Crystal; Space group; System; Theory; Workfunction [eV]
tetragonal BaCaSb (barium calcium antimonide); P4/nmm; (100) slab, 12.3 Å film; HSE12s; 2.67
TaPt₂ intermetallic; -; (001)-oriented film, about 10 Å thick, with Ag for the outermost Pt; DFT-PBEsol; 4.97